| Compound | Method | Calculated electronic band gap [eV] | observed |
|---|---|---|---|
| chalcopyrite magnesium silicon nitride | hybrid DFT (HSE06) | 4.7 | MgSiN2 (Pna21): band gap = 5.6 eV (X-ray emission and absorption) |